Computed values

r2SCAN+D3(BJ) gives β-mercury(I) molybdate (+0.8% uniaxial deformation along [001]) (remark: doubtful) a CBM effective mass of 1.06 m_e.
r2SCAN+rVV10 gives monoclinic La₄PdNiO₈ (C2/m) (external pressure of 3 GPa) (remark: not the ground state) an average DOS within approximately ±0.4 eV of the Fermi level of 0.056 states/eV per atom, a spin polarization near the Fermi level of 18.93 % and a maximum site-projected spin moment of 1.522 Bohr magnetons.
GW (G0W0 from PBE) gives trigonal InBN₂ (P3m1) a theoretical band-gap energy of 1.6 eV.
SevenNet-l3i5 (machine-learned potential) predicts that AuAgSn8 (C222) (+0.75% biaxial strain in the (001) plane) has a V/N of 27 Å3/atom.